First-principles data

LAK with a full core hole on r2SCAN geometries run on amorphous oxide of In and Zn in the atomic ratio 2:1, O atom (of a hydroxyl; neighbours In at 2.19 Å (which has 6 O), In at 2.23 Å (5 O), In at 2.23 Å (5 O); H at 0.986 Å; 0.99 Å from the defect) at interstitial H (charge +1; as a hydroxyl; nearest metals Zn at 2.3 Å, In at 2.6 Å, In at 2.7 Å, In at 2.7 Å and In at 2.8 Å), broadening of 1 eV, energy axis shifted so the ZnO peak matches experiment (remark: not checked against measurements; a learned potential made the glass; the structure isn't a minimum in HSE06) finished: absolute height of the 1st of 4 peaks in the oxygen K-edge absorption spectrum = 0.75 Mb, O K-edge XAS peak cross-section (peak 2 of 4) = 1.11 Mb, O K-edge XANES intensity at the top of peak 3 of 4 (as a cross section) = 1.09 Mb, peak absorption cross section σ_peak at the oxygen K edge (4th peak out of 4) = 0.41 Mb
HSE run on O-site vacancy in 5:1 In:Sn amorphous oxide (cation atomic ratio), site mean (remark: a learned potential made the glass; not checked against measurements) finished: lowest single-step vacancy migration energy, charge state +2 = 0.70 eV